Computed values

Formula, Space group, Theory, Frequency of the lowest Γ-point optical mode (negative values denote imaginary frequencies) [cm^-1]
tetragonal Pb2ZrNbO6, No. 99, SevenNet-l3i5 (machine-learned potential), -59.20